Computed values

Crystal; Space group; Functional; Result
orthorhombic TcF6; -; HSE06; max abs(m) in Tc atomic spheres 0.53 μ_B
Fe4O3F5; Pc; HSE06; "max abs(m) in Fe atomic spheres 3.93 μ_B; max abs(m) in O atomic spheres 0.15 μ_B"
Zn2Mn3O8; P63mc; HSE06; max abs(m) in Mn atomic spheres 2.62 μ_B
KMo2(P2O7)2; P-1; HSE06; max abs(m) in Mo atomic spheres 1.76 μ_B
NaCrF4; P21/c; HSE06; max abs(m) in Cr atomic spheres 2.37 μ_B
GeV3O9; Cc; HSE06; max abs(m) in V atomic spheres 0.63 μ_B
Tl2CoCl2F2; C2/m; HSE06; max abs(m) in Co atomic spheres 2.57 μ_B
K3Ce3PuO8; R-3m; HSE06; "max abs(m) in Pu atomic spheres 3.64 μ_B; max abs(m) in Ce atomic spheres 0.94 μ_B"